Simulation summary

| compound | symmetry | lab value | method | result |
|---|---|---|---|---|
| karrooite (MgTi2O5) | Cmcm | density = 3.58 g/cm³ | r2SCAN meta-GGA | crystal density 3.66 g cm⁻³; cohesive energy 6.44 eV atom⁻¹ |
| Mn2CoSi | I-4m2 | - | r2SCAN meta-GGA | net magnetization 0.25 Bohr magnetons per atom |